{"formula": "BiO₅RbSr₂(0 1 1) surface", "sg": "Immm", "case": "alternative termination", "xc": "r2SCAN", "remark": "may be polar", "surface energy γ [J/m²]": 0.96}
{"formula": "MoO3", "sg": "Pc", "case": "(011) surface", "xc": "r2SCAN", "surface energy γ [J/m²]": 0.50}
{"formula": "Fe₃Mn₃Si₂(112̄0) surface", "sg": "R3m", "xc": "r2SCAN", "surface energy γ [J/m²]": 1.82}
{"formula": "Hg₂Sn(011̄1) surface", "sg": "P3̄m1", "xc": "r2SCAN+rVV10", "surface energy γ [J/m²]": 0.15}
{"formula": "YZn3", "sg": "Pnma", "case": "(210) surface", "xc": "r2SCAN", "surface energy γ [J/m²]": 1.26}
{"formula": "Ge₂O₆Sn(0 2 1) surface", "sg": "Pbcn", "xc": "r2SCAN", "surface energy γ [J/m²]": 1.36}
{"formula": "GaGe₃Nb₁₂(1 0 0) surface", "sg": "Fm3̄", "xc": "r2SCAN", "surface energy γ [J/m²]": 2.15}
{"formula": "Sc2Ti2MoIn", "sg": "P4/mmm", "case": "(103) surface", "xc": "PBEsol", "surface energy γ [J/m²]": 1.67}
{"formula": "cubic perovskite BaNbO3", "sg": "Pm-3m", "case": "(100) surface", "xc": "r2SCAN", "surface energy γ [J/m²]": 1.27}
{"formula": "Cl₆SnTi(011̄2) surface", "sg": "R3", "xc": "r2SCAN+rVV10", "remark": "may be polar", "surface energy γ [J/m²]": 0.24}
{"formula": "AlNb₆Ti(101̄1) surface", "sg": "R3̄m", "xc": "PBEsol", "surface energy γ [J/m²]": 2.26}
{"formula": "magnesium diiodide(2 1 1) surface", "sg": "P4₂/mnm", "xc": "r2SCAN", "surface energy γ [J/m²]": 0.11}
{"formula": "HfN₂Zn(0 1 1) surface", "sg": "Pna2₁", "xc": "r2SCAN", "remark": "may be polar", "surface energy γ [J/m²]": 1.93}
{"formula": "CdHg₃O₄(2 1 1) surface", "sg": "P4̄3m", "xc": "r2SCAN", "surface energy γ [J/m²]": 0.39}
{"formula": "X2-Y2SiO5", "sg": "C2/c", "case": "(11-1) surface", "xc": "r2SCAN", "surface energy γ [J/m²]": 1.28}
{"formula": "AgKO₄Y₂(011̄1) surface", "sg": "P3̄m1", "xc": "r2SCAN", "surface energy γ [J/m²]": 0.87}
{"formula": "CuAlAs4", "sg": "P41", "case": "(110) surface", "xc": "r2SCAN", "remark": "may be polar", "surface energy γ [J/m²]": 0.71}
{"formula": "Ta2VIr3Ge3", "sg": "Imm2", "case": "(101) surface", "xc": "r2SCAN", "remark": "may be polar", "surface energy γ [J/m²]": 2.14}
{"formula": "AgP₃Si₂(1 1 0) surface", "sg": "Cmc2₁", "xc": "r2SCAN+rVV10", "surface energy γ [J/m²]": 0.73}
{"formula": "S₅Sn₂Tl₂(1 1 0) surface", "sg": "C2/c", "xc": "r2SCAN+rVV10", "surface energy γ [J/m²]": 0.34}
{"formula": "KPtRb(1 0 0) surface", "sg": "Pnma", "xc": "r2SCAN+rVV10", "surface energy γ [J/m²]": 0.36}
{"formula": "KO₈Re₂Tl(2 1 1̄) surface", "sg": "P1̄", "xc": "r2SCAN", "surface energy γ [J/m²]": 0.18}
{"formula": "NO₅Ta₂Y(1 0 1) surface", "sg": "Pna2₁", "xc": "r2SCAN", "surface energy γ [J/m²]": 1.54}
{"formula": "GdCr2SbO6", "sg": "Pc", "case": "(11-2) surface", "xc": "r2SCAN", "remark": "may be polar", "surface energy γ [J/m²]": 1.36}
{"formula": "H₃PtRa(1 1 0) surface", "sg": "C2/c", "xc": "r2SCAN+rVV10", "surface energy γ [J/m²]": 0.55}
{"formula": "Ba₃BiC₄Cs₄F₃O₁₂Se(1 1 0) surface", "sg": "Pmm2", "xc": "r2SCAN+rVV10", "surface energy γ [J/m²]": 0.40}
{"formula": "BeLi₆O₄(0 2 1) surface", "sg": "Pmmn", "xc": "r2SCAN", "surface energy γ [J/m²]": 0.67}
{"formula": "Sr7Ag3", "sg": "P63mc", "case": "(0001) surface", "xc": "r2SCAN", "surface energy γ [J/m²]": 0.49}
{"formula": "W2B", "sg": "I4/mcm", "case": "(312) surface", "xc": "r2SCAN", "surface energy γ [J/m²]": 3.50}
{"formula": "MnCu3", "sg": "Pm-3m", "case": "(111) surface", "xc": "r2SCAN", "surface energy γ [J/m²]": 1.45}
{"formula": "Ba₂CsO₈TlV₂(011̄1) surface", "sg": "P3", "xc": "r2SCAN", "remark": "perhaps lowered by a distortion", "surface energy γ [J/m²]": 0.44}
{"formula": "CdCs₂SnTe₄(0 2 1) surface", "sg": "C2/c", "xc": "r2SCAN+rVV10", "remark": "perhaps lowered by a distortion", "surface energy γ [J/m²]": 0.30}